Q: What does ωB97M-V//r2SCAN+rVV10 give for the reaction Zr(NH3)2* + 4 F* → Zr vacancy + ZrF4(NH3)2(g) at a top Zr atom (originally bonded to 6 F) on (100) face of β-ZrF$_4$ (1.54 nm² cell) (remark: not checked against measurements)?
A: The energy cost of releasing the etch product from the surface into the gas phase is 4.31 eV.

Q: What does PBE0-D3(BJ)//ωB97X-D3(BJ) give for the gas-phase ion-pair dissociation e⁻ + HCNH → HCN⁺ + H⁻ + e⁻ (parent molecule: iminomethyl radical) (remark: not checked against measurements)?
A: The thermochemical reaction threshold ΔE(0 K) is 13.77 eV.

Q: What does ωB97M-V/SMD//B3LYP-D4 with no outer waters give for [Bi(NH$_3$)$_6$(H$_2$O)]³⁺ in aqueous solution (capped octahedral, singlet)?
A: The lowest Wiberg bond order from Bi to ammonia is 0.28, the highest Wiberg bond order from Bi to ammonia is 0.38 and the Wiberg bond index for Bi–O(aqua) is 0.12.

Q: What does DD-RSH-CAM give for the $\mathrm{N_{Se}}$ defect in cristobalite-like GeSe$_2$ (I-42d) (remark: a lower state may be missing; this method missed its lab check on levels)?
A: The zero-phonon line energy E$_{ZPL}$ for capture of an electron by the defect with charge 0 is 1.98 eV, the relaxation energy for electron capture in charge state 0 is 0.58 eV, the mean phonon energy E$_{ph}$ for capture of an electron by the 0 charge state is 38 meV, the lower bound on the Huang–Rhys factor S for electron capture in charge state 0 is 15.4, the classical NMP barrier (e⁻ capture, initial charge state 0) is 0.84 eV and the E$_{em}$ (radiative e⁻ capture, initial charge 0) is 1.40 eV.

Q: What does B2GP-PLYP-D3(BJ)//ωB97X-D3(BJ) give for the gas-phase dissociation TiCl2(OMe)2 → TiCl2(OMe) + OCH3 (remark: not checked against measurements)?
A: The bond dissociation energy (BDE) at 0 K is 4.19 eV.

Q: What does PBEsol give for polar orthorhombic ZrO$_2$ containing Ge on 3.12% of cation sites and uncompensated V_O on 1.56% of O sites (stress-free, one quasi-random Zr31GeO63 cell) (remark: not checked against measurements)?
A: The theoretical E$_{gap}$ (counting any defect levels) is 2.6 eV.

Task: estimate the r2SCAN-D4//ωB97X-D3(BJ) result for the gas-phase dissociative electron attachment e⁻ + IrCp(CO)(SMe2) → IrCp(SMe2)⁻ + CO (remark: not checked against measurements).
Answer: thermochemical reaction threshold ΔE(0 K) 2.48 eV

Q: What does r2SCAN+rVV10 give for a C atom (in C4H8O; bonded to 3 H and C) of reacted butanal (inserted into a surface Si-N bond) on amorphous Si$_3$N$_4$ surface with 4.3 NH$_2$ and 4.3 NH groups per nm² (coverage 0.86 per nm²) (remark: one small patch, and a learned potential made the glass; the surface is metastable, as it has a lower form; other products may be lower)?
A: The bond distance R(C–H) is 1.09 Å, the r(C-C) is 1.52 Å and the Δz above the uppermost heavy atom of the adsorbate-free surface is 3.6 Å.

Q: What does r2SCAN+rVV10 give for cation-deficient wurtzite Zn$_{0.67}$Mg$_{0.33}$O with 2.08% of cation sites vacant to compensate Al on 4.17% of cation sites (stress-free, one quasi-random Zn29Mg16Al2O48 cell)?
A: The theoretical density is 4.618 g/cm3, the ω$_{eff}$,⊥ of the polar phonons (⊥ c) is 440 cm-1 and the effective polar optical phonon frequency parallel to the c axis is 395 cm-1.

Q: What does ωB97M-V//ωB97X-D3(BJ) give for the gas-phase DEA reaction InH$_2$Cl + e⁻ → InH$_2$⁻ + Cl (remark: not checked against measurements)?
A: The thermochemical reaction threshold ΔE(0 K) is 2.86 eV.

Task: estimate the LAK on r2SCAN geometries result for a Ga atom (bonded to 4 O; 3.02 Å from the defect) at interstitial H (charge -1; as H on metal; nearest metals Ga at 1.5 Å, Ga at 2.9 Å, Ga at 2.9 Å, Ga at 3.0 Å and Ga at 3.0 Å) in amorphous Ga2O3 (remark: such values missed their lab check; a learned potential made the glass; usually not the lowest form at this charge; includes a lasting rearrangement of the glass; the sign means little, as η is near 1).
Answer: quadrupole interaction constant C_Q of the ⁷¹Ga nucleus 8.6 MHz

Q: What does transition-state theory on ωB97M-V//r2SCAN+rVV10 give for the reaction MoO2Br* + H2 → MoHO2* + HBr on CH3-terminated a-SiO$_2$ (a proxy for SiOCH, with Si-CH$_3$ and OH coverages of 2.8 and 1.4 nm⁻², respectively) holding the species formed in O-H* + MoO$_2$Br$_2$ → O-MoO$_2$Br* + HBr (1.45 nm² cell, gas at 10 Pa) (remark: not checked against measurements; one patch of a glass that a learned potential made; the slab may have a lower form)?
A: The lg(r$_{net}$ / s⁻¹) per site, competing pathways excluded, T = 150 °C is -15.5, the lg(r$_{net}$ / s⁻¹) per site, competing pathways excluded, T = 250 °C is -12.0, the lg(r$_{net}$ / s⁻¹) per site, competing pathways excluded, T = 350 °C is -9.7 and the lg(r$_{net}$ / s⁻¹) per site, competing pathways excluded, T = 450 °C is -8.0.

Q: What does PBEsol on r2SCAN+rVV10 geometries give for a short-circuited Ru(0001)/Hf$_{0.5}$Zr$_{0.5}$O$_2$(111)/Ru(0001) capacitor with a polar Pca2_1 film (6 cation planes thick, ordered alloy, hcp Ru strained to fit the film, abrupt single-domain model, polarization counted from cubic fluorite, with 1/2 O removed for each outermost cation at its top interface) (remark: not checked against measurements)?
A: The change in mean electron barrier of both interfaces on polarization reversal (P$_{up}$ − P$_{down}$) is -0.12 eV and the energy difference between polarization states (up minus down) is -0.14 J m⁻².

Task: estimate the r2SCAN result for monoclinic (P21/c) Hf$_{0.5}$Zr$_{0.5}$O$_2$ with La on 6.25% and Si on 3.12% of cation sites and compensating vacancies on 1.56% of O sites (stress-free, one quasi-random Zr15Hf14La2SiO63 cell).
Answer: direction-averaged clamped-strain static permittivity 19.9, lowest principal clamped static permittivity ε^S 16.6, intermediate principal static dielectric constant (strain-clamped) 20.3 and greatest principal value of the static relative permittivity tensor at zero strain change 22.7

Task: estimate the r2SCAN result for interstitial H (charge -1; with two electrons trapped on metals) in amorphous oxide of Ga and Zn in the atomic ratio 1:2 (remark: not checked against measurements; a learned potential made the glass; without the cell's charged background, about 0.2 eV higher per unit of positive charge; with the core hole its sign may differ; some sites may ionize in a larger cell; some sites include a lasting rearrangement of the glass; most sites are probably less stable than at charge +1).
Answer: site-averaged initial-state chemical shift of the O 1s binding energy (mean for O up to 4 Å from the defect, OH groups excluded, relative to their own defect-free values, 8 defect sites) -0.15 eV, initial-state O 1s binding energy shift (averaged over non-hydroxyl O within 4 Å of the defect, relative to the same atoms in the defect-free structure, minimum of 8 sites) -0.30 eV and highest of 8 per-site averages of the initial-state O 1s XPS binding energy shift for non-hydroxyl oxygen within 4 Å of the defect, with respect to the same atoms in its absence -0.05 eV

Task: estimate the HSE06 result for the $\mathrm{Ti_{i}}$ defect in wurtzite GaN (P6$_3$mc) (remark: a lower state may be missing; this method missed its lab check on levels).
Answer: ZPL for capture of a valence-band hole (initial charge state +2) 1.89 eV, relaxation energy E$_{rel}$ (hole capture, initial charge +2) 0.83 eV, mean energy of the phonons coupled to hole capture by a centre of charge +2 61 meV, classical nonradiative hole-trapping barrier (defect charge +2 before capture) 0.34 eV, luminescence peak if a centre of charge +2 captures a hole radiatively 1.06 eV and PL band width W(300 K) for hole capture by the +2 state 0.58 eV